Calculated properties

intermetallic ZrNbRu2 (P4/mmm); r²SCAN; bare plasma frequency ω_pl: 4.89 eV; rms electron group velocity at E_F: 4.58 ×10⁵ m/s; interconnect figure of merit ρλ: 10.5 ×10⁻¹⁶ Ω m²; lowest plasma frequency ω_p: 4.68 eV; ħω_p (max): 4.99 eV; ρ × λ (best axis): 10.2 ×10⁻¹⁶ Ω m²
intermetallic AgAu14Sn (P4/mmm); r²SCAN; bare plasma frequency ω_pl: 6.76 eV; rms electron group velocity at E_F: 10.3 ×10⁵ m/s; interconnect figure of merit ρλ: 11.6 ×10⁻¹⁶ Ω m²; lowest plasma frequency ω_p: 6.74 eV; ħω_p (max): 6.77 eV; ρ × λ (best axis): 11.3 ×10⁻¹⁶ Ω m²
strontium copper antimonide (SrCu2Sb2) (C2/m); r²SCAN; bare plasma frequency ω_pl: 2.04 eV; rms electron group velocity at E_F: 4.84 ×10⁵ m/s; interconnect figure of merit ρλ: 63.8 ×10⁻¹⁶ Ω m²; lowest plasma frequency ω_p: 1.34 eV; ħω_p (max): 2.94 eV; ρ × λ (best axis): 33.4 ×10⁻¹⁶ Ω m²
ordered Hf0.5Zr0.5Pt2Zn (P4/mmm); r²SCAN; bare plasma frequency ω_pl: 1.81 eV; rms electron group velocity at E_F: 4.44 ×10⁵ m/s; interconnect figure of merit ρλ: 78.8 ×10⁻¹⁶ Ω m²; lowest plasma frequency ω_p: 1.80 eV; ħω_p (max): 1.82 eV; ρ × λ (best axis): 74.4 ×10⁻¹⁶ Ω m²
Ir2NbGa (P4/mmm); r²SCAN; bare plasma frequency ω_pl: 6.64 eV; rms electron group velocity at E_F: 7.94 ×10⁵ m/s; interconnect figure of merit ρλ: 9.26 ×10⁻¹⁶ Ω m²; lowest plasma frequency ω_p: 6.38 eV; ħω_p (max): 6.77 eV; ρ × λ (best axis): 8.58 ×10⁻¹⁶ Ω m²
intermetallic Zr2Co15Ni2 (R-3m); r²SCAN; bare plasma frequency ω_pl: 3.36 eV; rms electron group velocity at E_F: 2.56 ×10⁵ m/s; interconnect figure of merit ρλ: 15.7 ×10⁻¹⁶ Ω m²; lowest plasma frequency ω_p: 3.24 eV; ħω_p (max): 3.60 eV; ρ × λ (best axis): 13.0 ×10⁻¹⁶ Ω m²
silver scandium chromium oxide (AgScCr2O7) (C2); r2SCAN+U; bare plasma frequency ω_pl: 0.21 eV; rms electron group velocity at E_F: 0.92 ×10⁵ m/s; lowest plasma frequency ω_p: 0.15 eV; ħω_p (max): 0.29 eV; ρ × λ (best axis): 645 ×10⁻¹⁶ Ω m²; spin polarization of the current: 100 %
intermetallic BaPt2Zn (R-3m); r²SCAN; bare plasma frequency ω_pl: 5.21 eV; rms electron group velocity at E_F: 7.04 ×10⁵ m/s; interconnect figure of merit ρλ: 13.9 ×10⁻¹⁶ Ω m²; lowest plasma frequency ω_p: 2.51 eV; ħω_p (max): 6.13 eV; ρ × λ (best axis): 10.4 ×10⁻¹⁶ Ω m²
lanthanum nickel antimonide (La2NiSb) (Pnma); r2SCAN+rVV10; bare plasma frequency ω_pl: 0.81 eV; rms electron group velocity at E_F: 1.69 ×10⁵ m/s; interconnect figure of merit ρλ: 140 ×10⁻¹⁶ Ω m²; lowest plasma frequency ω_p: 0.62 eV; ħω_p (max): 0.97 eV; ρ × λ (best axis): 104 ×10⁻¹⁶ Ω m²
intermetallic Zr3Pd2CuZn3 (P-62m); r²SCAN; bare plasma frequency ω_pl: 3.27 eV; rms electron group velocity at E_F: 3.33 ×10⁵ m/s; interconnect figure of merit ρλ: 16.7 ×10⁻¹⁶ Ω m²; lowest plasma frequency ω_p: 2.18 eV; ħω_p (max): 4.74 eV; ρ × λ (best axis): 8.69 ×10⁻¹⁶ Ω m²
lanthanum tin antimonide (LaSnSb2) (C2221); r2SCAN+rVV10; bare plasma frequency ω_pl: 3.22 eV; rms electron group velocity at E_F: 4.38 ×10⁵ m/s; interconnect figure of merit ρλ: 26.0 ×10⁻¹⁶ Ω m²; lowest plasma frequency ω_p: 1.56 eV; ħω_p (max): 4.08 eV; ρ × λ (best axis): 16.4 ×10⁻¹⁶ Ω m²
lanthanum manganese tin carbide (La21Mn8Sn7C12) (Fm-3m); r²SCAN; bare plasma frequency ω_pl: 1.19 eV; rms electron group velocity at E_F: 1.33 ×10⁵ m/s; interconnect figure of merit ρλ: 50.5 ×10⁻¹⁶ Ω m²
intermetallic MoRh4Pt4 (I4/mmm); r²SCAN; bare plasma frequency ω_pl: 5.48 eV; rms electron group velocity at E_F: 4.21 ×10⁵ m/s; interconnect figure of merit ρλ: 7.46 ×10⁻¹⁶ Ω m²; lowest plasma frequency ω_p: 5.37 eV; ħω_p (max): 5.68 eV; ρ × λ (best axis): 6.73 ×10⁻¹⁶ Ω m²
intermetallic Mg2Ir3Zn6 (C2/m); r²SCAN; bare plasma frequency ω_pl: 4.39 eV; rms electron group velocity at E_F: 5.25 ×10⁵ m/s; interconnect figure of merit ρλ: 14.2 ×10⁻¹⁶ Ω m²; lowest plasma frequency ω_p: 3.11 eV; ħω_p (max): 5.34 eV; ρ × λ (best axis): 9.95 ×10⁻¹⁶ Ω m²
lanthanum yttrium sulfide (La4YS4) (I4/m); r2SCAN+rVV10; bare plasma frequency ω_pl: 3.63 eV; rms electron group velocity at E_F: 4.44 ×10⁵ m/s; interconnect figure of merit ρλ: 17.3 ×10⁻¹⁶ Ω m²; lowest plasma frequency ω_p: 3.29 eV; ħω_p (max): 4.24 eV; ρ × λ (best axis): 12.2 ×10⁻¹⁶ Ω m²
intermetallic Rh4Pt5Zn (P4/mmm); r²SCAN; bare plasma frequency ω_pl: 5.53 eV; rms electron group velocity at E_F: 3.68 ×10⁵ m/s; interconnect figure of merit ρλ: 6.86 ×10⁻¹⁶ Ω m²; lowest plasma frequency ω_p: 3.81 eV; ħω_p (max): 6.21 eV; ρ × λ (best axis): 5.24 ×10⁻¹⁶ Ω m²
SrPd2SbAs (I4/mmm); r²SCAN; bare plasma frequency ω_pl: 3.79 eV; rms electron group velocity at E_F: 5.73 ×10⁵ m/s; interconnect figure of merit ρλ: 21.7 ×10⁻¹⁶ Ω m²; lowest plasma frequency ω_p: 1.95 eV; ħω_p (max): 4.44 eV; ρ × λ (best axis): 16.1 ×10⁻¹⁶ Ω m²
Sr3Rh2Sb3 (Cmcm); r2SCAN+rVV10; bare plasma frequency ω_pl: 2.85 eV; rms electron group velocity at E_F: 3.74 ×10⁵ m/s; interconnect figure of merit ρλ: 25.2 ×10⁻¹⁶ Ω m²; lowest plasma frequency ω_p: 2.02 eV; ħω_p (max): 3.93 eV; ρ × λ (best axis): 15.0 ×10⁻¹⁶ Ω m²
intermetallic BaPd6Sn4 (P-6m2); r²SCAN; bare plasma frequency ω_pl: 3.52 eV; rms electron group velocity at E_F: 4.90 ×10⁵ m/s; interconnect figure of merit ρλ: 21.2 ×10⁻¹⁶ Ω m²; lowest plasma frequency ω_p: 2.79 eV; ħω_p (max): 4.65 eV; ρ × λ (best axis): 13.2 ×10⁻¹⁶ Ω m²
Sc4V2Ge3C3 (C2/c); r²SCAN; bare plasma frequency ω_pl: 2.41 eV; rms electron group velocity at E_F: 2.68 ×10⁵ m/s; interconnect figure of merit ρλ: 24.1 ×10⁻¹⁶ Ω m²; lowest plasma frequency ω_p: 1.50 eV; ħω_p (max): 2.93 eV; ρ × λ (best axis): 16.7 ×10⁻¹⁶ Ω m²
intermetallic SrZn2Al5 (Immm); r²SCAN; bare plasma frequency ω_pl: 4.35 eV; rms electron group velocity at E_F: 7.92 ×10⁵ m/s; interconnect figure of merit ρλ: 22.2 ×10⁻¹⁶ Ω m²; lowest plasma frequency ω_p: 3.05 eV; ħω_p (max): 5.76 eV; ρ × λ (best axis): 13.2 ×10⁻¹⁶ Ω m²
Ca2Ga3Al (Cm); r²SCAN; bare plasma frequency ω_pl: 3.23 eV; rms electron group velocity at E_F: 5.67 ×10⁵ m/s; interconnect figure of merit ρλ: 28.7 ×10⁻¹⁶ Ω m²; lowest plasma frequency ω_p: 2.69 eV; ħω_p (max): 3.57 eV; ρ × λ (best axis): 24.9 ×10⁻¹⁶ Ω m²
magnesium platinum boride (MgPt3B) (C2); r²SCAN; bare plasma frequency ω_pl: 2.78 eV; rms electron group velocity at E_F: 3.97 ×10⁵ m/s; interconnect figure of merit ρλ: 27.2 ×10⁻¹⁶ Ω m²; lowest plasma frequency ω_p: 2.39 eV; ħω_p (max): 3.44 eV; ρ × λ (best axis): 18.7 ×10⁻¹⁶ Ω m²
intermetallic HfZrIrCu (F-43m); r²SCAN; bare plasma frequency ω_pl: 4.42 eV; rms electron group velocity at E_F: 4.19 ×10⁵ m/s; interconnect figure of merit ρλ: 11.4 ×10⁻¹⁶ Ω m²